Within r2SCAN, Sc4Ru7As6 [Im-3m] is found to have an average Sc Bader charge of 1.65 e, an average Ru Bader charge of -0.41 e and an average As Bader charge of -0.62 e.

AlLi2Na3F9 [P-3m1, #164] was studied in r2SCAN, where its average volume per atom equals 11 Å³/atom.

Within r2SCAN+rVV10 shifted to the HSE06 gap, Cs2SrU3S8 [R3m] is found to have a refractive index extrapolated to infinite wavelength of 2.14, a high-frequency relative permittivity of 4.58, an index of refraction at 589 nm of 2.40, a long-wavelength birefringence of 0.405, a birefringence Δn at 589 nm of 0.706 and a direct-transition absorption onset at α = 1 × 10⁴ cm⁻¹ of 2.69 eV.

Within r2SCAN, Sr5Ag2F12 [C2/m] is found to have a crystal density of 4.58 g/cm^3.

InCrBr3 [P21/c] was studied in r2SCAN+U+rVV10, where its electron effective mass along [010] equals 1.5 m_e, its electron mass 19° off the [101] direction equals 1.7 m_e and its electron mass 24° off the [10−1] direction equals 17 m_e.

Within HSE06, VGaRbF6 [P312, #149] is found to have a calculated direct band gap of 3.17 eV.

Within r2SCAN, Ru-99 Moessbauer spectrometry of Ru4Hf3Ge [Pmmm, #47] is found to have a mean isomer shift δ with respect to metallic ruthenium of -0.29 mm/s.

Within r2SCAN+rVV10, C5H9LuN2O8 [C2221, #20] is found to have a Lu 4f electron count per atom (filled states) of 14, a lutetium 4f band centre (filled states only, valence band top at zero) of -1.51 eV, a C 2p electron count per atom (filled states) of 2.0, a carbon 2p band centre (filled states only, valence band top at zero) of -5.60 eV, an O 2p electron count per atom (filled states) of 4.7 and an oxygen 2p band centre (filled states only, valence band top at zero) of -2.71 eV.

CuRh2Ca3 [P4/mmm, #123] was studied in r2SCAN, where its hyperbolic window width equals 0.00 eV and its mean imaginary dielectric constant ε₂ due to interband transitions at wavelengths of 800 to 2500 nm equals 42.

Within r2SCAN, Ir4ZrSc5 [P4/mmm, #123] is found to have an unscreened free-electron (Drude) plasma energy of 3.44 eV, a lowest principal unscreened plasma frequency of 2.29 eV, a lowest plasmon energy of 13.33 eV, a localized surface plasmon resonance quality factor −ε1/ε2 at 633 nm of 0.45, a solar absorptance of an opaque sample of 38 % and a luminous transmittance T_lum for a 10 nm thin film of 32 %.

YMn2PaO8 [C2] was studied in r2SCAN+U, where its Curie point Tc equals 18 K, its mean-field transition temperature TMF equals 29 K, its TCW equals 29 K, its magnon bandwidth equals 10 meV, its spin-wave stiffness constant D equals 12 meV Å² and its exchange stiffness A equals 0.20 pJ/m.

Au4VSc [P4/mmm, #123] was studied in r2SCAN, where its largest local spin moment inside an integration sphere equals 2.25 μB.